According to DFT-r2SCAN, Ni2CdIn2 (No. 164) has a calculated bandgap energy of 0.00 eV.

According to DD-r²SCANH with spin-orbit coupling, hexagonal La2O2S (P-3m1) has a calculated bandgap energy of 4.68 eV.

According to DD-r²SCANH, V2O5 (Cmcm) has a calculated bandgap energy of 0.76 eV. Experiment gives V2O5 (Pmmn) a band gap of 2.34 eV.

At the DFT-HSE06 level, CsSH (No. 87) shows a calculated bandgap energy of 4.56 eV.

At the DFT-r2SCAN level, LiMgHfH5 (No. 160) shows a calculated bandgap energy of 0.00 eV.

According to DFT-r2SCAN, Cs2InCrBr6 (No. 225) has a calculated bandgap energy of 1.00 eV.

According to r²SCAN+rVV10, α-ZnCl2 has a calculated bandgap energy of 4.60 eV.

At the DFT-r2SCAN level, FeNiP4 (No. 4) shows a calculated bandgap energy of 0.58 eV.